Simulation summary

epsilon-Cu₃Sb by r²SCAN => modulus of rigidity 25 GPa, Young's modulus E 70 GPa
ordered Hf₀.₂₅Ti₀.₇₅ (space group P6₃/mmc) by r²SCAN => modulus of rigidity 53 GPa, Young's modulus E 137 GPa